compound & symmetry & method & calculated E$_g$ [eV] \\
\hline
BaPb2Zr3O9 & C2 & r2SCANh & 4.8 \\